Computed values

Formula & Case & Theory & Remark & O 1s CEBE (vs. vacuum, calibrated to one measured line) [eV] & O 1s BE shift from the substrate signal [eV] & O 1s BE shift from the substrate line (initial-state part only) [eV] & O 1s core-level shift from the substrate line (final-state part only) [eV] \\
\hline
a-InGaZnO₄ functionalized with OH at 6.9 groups/nm² & surface O atom (bonded to H and 2 Zn; accepting an H bond from O; 1.8 Å below the surface's top heavy atom; one of 2 alike) & r²SCAN ΔSCF on r²SCAN+rVV10 geometries & its lab check passed, but had no case like this; one small patch, and a learned potential made the glass; the surface is metastable, as it has a lower form & 536.45 & 1.90 & 0.66 & 1.24 \\